PBEsol predicts that monoclinic Ca3Al2Ge4(010) [C2/m, monoclinic] (d_slab = 4.1 Å) has a surface energy γ of 1.0 J m⁻².
r2SCAN+D4 gives the (101) surface of RaZnPF [P4/nmm] (7.6 Å film) a surface energy γ of 0.7 J m⁻².
HSE03 gives rhombohedral Sc4HfN4(10-11) [R-3m, rhombohedral] (d_slab = 8.2 Å) (remark: doubtful: it includes the strain energy of another functional's geometry) a surface energy γ of 2.3 J m⁻².
HSE06 predicts that tetragonal ZrRh5In4(110) [P4/mmm, tetragonal] (d_slab = 6.9 Å) (remark: doubtful: it includes the strain energy of another functional's geometry) has a surface energy γ of 1.3 J m⁻².
SCAN+rVV10 gives the (110) surface of Nb2MoCo [P4/mmm] (8.9 Å film) (remark: doubtful: it includes the strain energy of another functional's geometry) a surface energy γ of 2.8 J m⁻².
rev-vdW-DF2 predicts that tetragonal Ru4AuAl5(101) [P4/mmm, tetragonal] (d_slab = 8.9 Å) (remark: doubtful: it includes the strain energy of another functional's geometry) has a surface energy γ of 2.6 J m⁻².
r2SCAN+D3(BJ)-ATM gives the (100) surface of Ag3Sn [I4/mmm] (8.4 Å film) a surface energy γ of 1.0 J m⁻².
PBEsol gives monoclinic Zr2NiCu(001) [P21/m, monoclinic] (d_slab = 5.9 Å) a surface energy γ of 2.2 J m⁻².
rigid-ion Morse (force field) predicts that the (001) surface of CaGeO3 [C2/c] (8.0 Å film) has a surface energy γ of 1.4 J m⁻².
vdW-DF-cx predicts that rhombohedral Ti2CSb(11-20) [R-3m, rhombohedral] (d_slab = 9.6 Å) (remark: doubtful: it includes the strain energy of another functional's geometry) has a surface energy γ of 2.0 J m⁻².
BEEF-vdW predicts that orthorhombic MgCd2SSe2(100) [Cmc21, orthorhombic] (d_slab = 18.9 Å) (remark: doubtful: it includes the strain energy of another functional's geometry) has a surface energy γ of 0.3 J m⁻².
HSE12 predicts that tetragonal Hf2ZrNi(110) [P4/mmm, tetragonal] (d_slab = 4.5 Å) (remark: doubtful: it includes the strain energy of another functional's geometry) has a surface energy γ of 1.6 J m⁻².
r2SCAN predicts that tetragonal TiNi5Cu2(100) [I4/mmm, tetragonal] (d_slab = 7.2 Å) has a surface energy γ of 2.4 J m⁻².
r2SCAN predicts that tetragonal Nb2IrSi2(100) [P4/mbm, tetragonal] (d_slab = 6.1 Å) has a surface energy γ of 2.4 J m⁻².
r2SCAN+SOC predicts that hexagonal YAuSi(11-20) [P-6m2, hexagonal] (d_slab = 8.5 Å) has a surface energy γ of 1.5 J m⁻².
PBEsol gives rhombohedral Zn5SSe3Te(11-20) [R3m, rhombohedral] (d_slab = 4.0 Å) a surface energy γ of 0.3 J m⁻².
r2SCAN+D3(BJ)-ATM+SOC gives monoclinic Rb2H2Te(010) [C2/c, monoclinic] (d_slab = 5.9 Å) (remark: doubtful: it includes the strain energy of another functional's geometry) a surface energy γ of 0.2 J m⁻².
HSE06 gives rhombohedral Zr4C3P(11-20) [R-3m, rhombohedral] (d_slab = 5.1 Å) (remark: doubtful: it includes the strain energy of another functional's geometry) a surface energy γ of 3.0 J m⁻².
MACE-MPA-0 (machine-learned potential) predicts that orthorhombic HgZn2Te3(010) [Imm2, orthorhombic] (d_slab = 13.2 Å) has a surface energy γ of 0.2 J m⁻².
r2SCAN+rVV10 gives the (110) surface of Sr2CaMg3 [P4/mmm] (8.6 Å film) a surface energy γ of 0.6 J m⁻².
HSE06 predicts that tetragonal Sr2Ca2Bi2S(100) [I4/mmm, tetragonal] (d_slab = 10.3 Å) (remark: doubtful: it includes the strain energy of another functional's geometry) has a surface energy γ of 0.5 J m⁻².
HSE06 predicts that the (010) surface of Ca4AuSnN2 [Amm2] (3.5 Å film) (remark: doubtful: it includes the strain energy of another functional's geometry) has a surface energy γ of 0.9 J m⁻².
optB88-vdW predicts that tetragonal LaAuCuGa2(110) [P4/nmm, tetragonal] (d_slab = 4.3 Å) (remark: doubtful: it includes the strain energy of another functional's geometry) has a surface energy γ of 1.3 J m⁻².
PBEsol gives monoclinic SrAgO2(110) [C2/m, monoclinic] (d_slab = 8.6 Å) a surface energy γ of 1.2 J m⁻².
PET-OMat-S (machine-learned potential) predicts that tetragonal BaCa(100) [P4/nmm, tetragonal] (d_slab = 11.7 Å) has a surface energy γ of 0.3 J m⁻².
optPBE-vdW gives cubic Ni8N(111) [Fm-3m, cubic] (d_slab = 12.3 Å) (remark: doubtful: it includes the strain energy of another functional's geometry) a surface energy γ of 2.0 J m⁻².
r2SCAN gives orthorhombic Ti3Mo(110) [Imma, orthorhombic] (d_slab = 6.8 Å) (remark: doubtful: it includes the strain energy of another functional's geometry) a surface energy γ of 2.1 J m⁻².
MS1 predicts that tetragonal Fr2PoCl4Br2(101) [I4/mmm, tetragonal] (d_slab = 12.4 Å) (remark: doubtful: it includes the strain energy of another functional's geometry) has a surface energy γ of 0.1 J m⁻².
r2SCAN predicts that cubic Cs2BiF6(111) [Fm-3m, cubic] (d_slab = 16.1 Å) has a surface energy γ of 0.1 J m⁻².
MACE-MPA-0 (machine-learned potential) gives hexagonal Mo2Ru3Ni(11-20) [P-6m2, hexagonal] (d_slab = 5.4 Å) a surface energy γ of 2.6 J m⁻².
SevenNet-l3i5 (machine-learned potential) gives tetragonal Ta4NbGe3(001) [I4/mcm, tetragonal] (d_slab = 11.4 Å) a surface energy γ of 1.7 J m⁻².
mBEEF predicts that cubic HfIrSn(110) [F-43m, cubic] (d_slab = 11.1 Å) (remark: doubtful: it includes the strain energy of another functional's geometry) has a surface energy γ of 1.7 J m⁻².